HSE06 on r2SCAN geometries predicts that an In atom (bonded to 5 O; to 6 O without the defect; 2.36 Å from the defect) at an O vacancy holding two H (charge +2; as one H on metal and a hydroxyl; the missing O was bonded to 3 In and 1 Ga; nearest metals In at 2.1 Å, In at 2.2 Å, Ga at 2.3 Å, In at 2.4 Å and Ga at 3.4 Å) in InGaZnO₄ in the amorphous phase (remark: such values missed their lab check, which had only other elements; a learned potential made the glass) has a ¹¹⁵In C_Q of -124 MHz.
CCSD(T)//ωB97X-D3(BJ) predicts that gaseous SnI2 (name: tin diiodide) (remark: not checked against measurements; probably a little low, as the bonds to iodine come out too short) has an EA_vert of 1.62 eV and a VDE (anion) of 1.90 eV.
r2SCAN+rVV10 gives wurtzite GaN co-doped with Zn on 2.08% of cation sites and O on 2.08% of anion sites (no applied stress, one SQS realization with cell contents Ga₄₇ZnN₄₇O, uniformly poled (one domain)) (remark: not checked against measurements) a stiffness tensor element c11 of 359 GPa, a stiffness tensor element c12 of 136 GPa, a stiffness tensor element c13 of 99 GPa, a stiffness tensor element c33 of 398 GPa and a stiffness tensor element c44 of 95 GPa.
HSE06-D3(BJ)//r2SCAN+rVV10 with a ωB97M-V cluster correction predicts that the etch step (*Si)2(*SiH)GeH + H(g) → (*Si)(*SiH)GeH2 + *Si• (H• breaking the Ge-Si back bond, from the Ge side) on Si0.5Ge0.5(100)-(2×1), with one H on each dimer atom (at a site where one Ge atom starts bonded to H at 1.54, Si at 2.40, Si at 2.41, Si at 2.44 Å, 1.22 nm² cell) (remark: not checked against measurements; one random arrangement of the alloy) has a ΔE from the separated reactants to the product of -0.83 eV.
r2SCAN ΔSCF on r2SCAN+rVV10 geometries predicts that a C atom (bonded to H, 2 C and Mg, and to Ti of the surface) of intact adsorbed MgCp2 on bare C54-TiSi2(001) (coverage 0.64 per nm²) (remark: not checked against measurements; the thin slab distorts; the surface is metastable, as it has a lower form; partly dissociated, with a bond stretched by over 18%) has a core-level C 1s binding-energy shift (relative to C bonded to H, 2 C and Mg in gaseous MgCp2, after adding the adsorbate-free surface's work function) of -1.75 eV, an initial-state part of the C 1s shift (relative to C bonded to H, 2 C and Mg in gaseous MgCp2, after adding the adsorbate-free surface's work function) of 0.48 eV and a final-state (screening) part of the C 1s shift (relative to C bonded to H, 2 C and Mg in gaseous MgCp2, after adding the adsorbate-free surface's work function) of -2.23 eV.
r2SCAN+rVV10 predicts that wurtzite Al₀.₆₇Sc₀.₃₃N alloyed with Ca and Si at 8.33% and 8.33% of the cation sites, respectively (zero stress, one Al₂₄Sc₁₆Si₄Ca₄N₄₈ special quasirandom structure (SQS)) has an average Z*_Born(Ca) for directions perpendicular to c of 2.15 e, a mean Born dynamical charge of Ca along [0001] or [001] (c axis) of 2.18 e, an average Z*_Born(N) for directions perpendicular to c of -2.78 e and a mean Born dynamical charge of N along [0001] or [001] (c axis) of -2.92 e.
transition-state theory with Eckart tunneling on PBE0-D3(BJ)//ωB97X-D3(BJ) predicts that the gas-phase reaction Mo(cyclo[CH2CHCHCHCHCHCH])(CO)2 + HOSiH2OSiH2OH → MoH(cyclo[CH2CHCHCHCHCHCH])(OSiH2OSiH2OH)(CO)2 (second reactant: a molecular model of a pair of neighbouring silanols; surface modeled: silica) (remark: not checked against measurements; a proton relay through the neighboring OH wasn't searched, and can be far lower; overstated, as the saddle lies below the reactants) has a log10 k at 100 °C (high-pressure limit, k in cm³ molecule⁻¹ s⁻¹) of -14.9, a log10 k at 200 °C (high-pressure limit, k in cm³ molecule⁻¹ s⁻¹) of -15.3, a log10 k at 300 °C (high-pressure limit, k in cm³ molecule⁻¹ s⁻¹) of -15.6 and a log10 k at 400 °C (high-pressure limit, k in cm³ molecule⁻¹ s⁻¹) of -15.7.
rev-vdW-DF2 predicts that NH3 adsorbed on Rh(111) precovered with 1.3 acac per nm² (1.57 nm² cell, acac: acetylacetonate) has a shortest N–Rh bond length between adsorbate and surface of 2.13 Å and a longest N–H bond in the adsorbed species of 1.03 Å.
r2SCAN+rVV10 predicts that the reaction O-H* + Ru(PhEt)(Et-chd) → O-Ru(PhEt)(Et-chd·H)* (Ru(PhEt)(Et-chd) = (1-ethyl-1,4-cyclohexadiene)(ethylbenzene)ruthenium) at a full inhibitor layer of bis(dimethylamino)dimethylsilane (bound by SiMe2(NMe2)2 + H* → SiC4H12N* + C2H7N; 2.1 per nm²), less one molecule per cell, on amorphous SiO₂ with 4.1×10¹⁴ OH/cm² (supercell area of 1.45 nm²) (remark: not checked against measurements; a spectator ligand has slipped on or left its metal; one patch of a glass that a learned potential made; the reference layer relaxed to a lower form; the slab has a lower form) has a ΔETS (vs. separated reactants) of 0.75 eV, an Ea from the adsorbed state of 1.79 eV and an ETS(inhibited) − ETS(uninhibited), each at its best site of 1.55 eV.
r2SCAN+rVV10 predicts that Yb-substituted wurtzite AlN (16.7% cation-site substitution) (zero stress, one Al₄₀Yb₈N₄₈ special quasirandom structure (SQS)) has an open-circuit longitudinal sound velocity along the c axis of 8.23 km/s.
DD-PBE0 on HSE06 geometries gives a nitrogen–vacancy defect pair (N_O–V_O) in sinoite (disilicon dinitride oxide) (+2 charge state, S = 1/2, symmetry close to Cs) a N↑ − N↓ summed over all N atoms of 0.99 electrons, a N↑ − N↓ summed over all O atoms of 0.01 electrons and a N↑ − N↓ summed over all Si atoms of 0.01 electrons.
harmonic transition-state theory on RPBE//rev-vdW-DF2 predicts that the reaction SiH3Br* → SiH2Br* + H* on Si-terminated hexagonal MoSi2(10-11) (remark: the saddle is mainly another motion than the bond's breaking; further bonds break past the saddle) has a log10 kb (s⁻¹ per site, unit coverages) at 300 °C of 5.1 and a log10 of the probability of reaction per surface impingement from the gas at 300 °C of -8.0.
HISS predicts that vacant O site near the boundary between non-crystalline HfO₂ and non-crystalline InGaZn₄O₇ (1.8 Å into the a-InGaZn₄O₇ from interface 1) (remark: one site in one model; shallow levels aren't counted; a lower structure may be missing) has a q for E_VBM ≤ EF ≤ E_CBM in a-InGaZn₄O₇ of 2 e.
DFT (PBEsol) predicts that an interstitial F solute at the symmetric Σ5 (210) grain boundary with tilt axis [001] in CsCl-structure NiAl (GB solute coverage = 1.36 atoms nm⁻²) (remark: not checked against measurements) has a segregation energy at the most favourable site relative to the corresponding bulk NiAl site, negative if bound of -2.04 eV.
ωB97X-D3(BJ) gives gaseous ScCl2I⁻ (doublet, anion of: dichloroiodoscandium) a Hirshfeld charge on Sc of 0.16 e, a Hirshfeld charge on each Cl atom of -0.39 e, a Hirshfeld charge on I of -0.39 e, a Hirshfeld spin population on the Sc atom of 0.95, an integrated spin density on each Cl atom (Hirshfeld partitioning) of 0.01 and a Hirshfeld spin population on the I atom of 0.02.
HSE06 on r2SCAN geometries gives an In atom (bonded to 6 O; to 5 O without the defect; 3.57 Å from the defect) at interstitial H (charge -1; as H on metal; nearest metals Zn at 1.7 Å, In at 1.7 Å, Zn at 2.5 Å, In at 3.1 Å and In at 3.3 Å) in amorphous In-Ga-Zn oxide (In:Ga:Zn = 5:1:3) (remark: such values missed their lab check, which had only other elements; a learned potential made the glass; usually not the lowest form at this charge) a ¹¹⁵In C_Q of -273 MHz.
r2SCAN+rVV10 predicts that a free-standing (01-12) film of 7 cation layers cut from α (corundum, R-3c) Ga2O3 (indexed on a 5.0 × 5.0 × 13.4 Å cell, bare) (remark: not checked against measurements) has an ECoN in cation layer 1 (numbered from the side with the higher vacuum level) of 3.7, an ECoN in cation layer 2 (numbered from the side with the higher vacuum level) of 5.6, an ECoN in cation layer 3 (numbered from the side with the higher vacuum level) of 5.7, an ECoN in cation layer 4 (numbered from the side with the higher vacuum level) of 5.7, an ECoN in cation layer 5 (numbered from the side with the higher vacuum level) of 5.7 and an ECoN in cation layer 6 (numbered from the side with the higher vacuum level) of 5.7.
ωB97M-V/SMD//B3LYP-D4 gives the reaction of S(O)₂(OH)(OOH) with Ge(OH)₂(SiH₃)₂ in water to give H₂SO₄ and Ge(OH)₂(SiH₃)(OSiH₃) (1 molar in pure water, molecules treated as undissociated, explicit solvent omitted) (remark: checked against only a few measurements) a Gibbs free energy of reaction at 25 °C of -478.7 kJ/mol and a ΔE_elec of reaction of -484.0 kJ/mol.
ωB97M-V/SMD//B3LYP-D4 gives the first transition state in the aqueous cleavage of the In-N bond of In(OH)2(H2O)-NHIn(OH)2(H2O) (a cluster model of InN) by H2O2 (keeping its O-O bond) (3 further explicit waters, etchant at 1 mol/L, a path on which the metal first binds the new group; at this point: In-O forms and H transfer) a Wiberg index of the scissile In–N bond to the leaving group of 0.52, an IAO-derived charge of the indium center of 1.61 e, an IAO charge on the leaving N of -1.01 e and a Wiberg bond index (WBI) for the incipient In–O bond of 0.07.
vdW-DF2 predicts that Si(nPr)(OMe)3 adsorbed on TiN(111), with a full layer of O in the places of the next N (undissociated, 0.68 molecules/nm²) (remark: an idealized termination; a bond of the surface opens) has a shortest bond from adsorbate O to surface Ti of 2.23 Å.
DD-PBE0 on r2SCAN+rVV10 geometries predicts that anatase TiO2 with 1 Ca for Ti and 1 O vacancy in 12 formula units (lowest arrangement found, stress-free, space group Cm) (remark: not checked against measurements) has a theoretical band-gap energy of 4.2 eV.
B2GP-PLYP-D3(BJ)//ωB97X-D3(BJ) gives gaseous GeEt (name: ethylgermanium) (remark: not checked against measurements) an ionisation energy (vertical) of 6.93 eV, an adiabatic ionization energy of 6.82 eV, an EA_vert of 0.76 eV, an adiabatic electron affinity (AEA) of 0.80 eV and a VDE (anion) of 0.84 eV.
DFT-LDA predicts that La-substituted wurtzite GaN (8.33% cation-site substitution) ((0001) thin film under -3% biaxial strain, one quasirandom Ga₄₄La₄N₄₈ supercell) (remark: not checked against measurements) has a kt2 (electromechanical coupling) of 0.8 %.
r2SCAN meta-GGA gives the (111) coherent twin boundary with an anion twin plane in cubic ScN (scandium(III) nitride) (Fm3̄m) an excess volume per unit fault area, ΔV/A of 0.145 Å.